Computed values

Calculations on the neutral S_{Se} defect (site 1 of 5) in trigonal In4Ga4S3Se5 (P3m1) (48-atom cell) with DD-RSH-CAM yield a calculated largest energy gap near the Fermi level of 1.765 eV and a calculated energy of the lowest unoccupied state relative to the highest occupied state of 1.765 eV. With N12, we obtain for a neutral Pb vacancy in CaPb4S5 (I4/m) (30-atom cell) a calculated largest energy gap near the Fermi level of 1.499 eV and a calculated energy of the lowest unoccupied state relative to the highest occupied state of 0.000 eV. Calculations on the neutral v_{S} defect (site 1 of 4) in trigonal HfSn3S4Se4 (P3m1) (36-atom cell) with HSE06+D3(BJ) (remark: doubtful) yield a calculated largest energy gap near the Fermi level of 0.573 eV, a total spin moment per cell of 0.500 μB and a largest single-site spin moment (m_max) of 0.022 μB. Calculations on Cd2GeAs4 (Pnma) with LMBJ yield a calculated largest energy gap near the Fermi level of 0.600 eV and a calculated energy of the lowest unoccupied state relative to the highest occupied state of 0.600 eV.